| formula | space group | case | method | cell volume per atom [A^3/atom] |
|---|---|---|---|---|
| InGaS2Se | Cmc21 | -0.75% strain applied along the [010] axis | SevenNet-0+D3(BJ) (machine-learned potential) | 23.1 |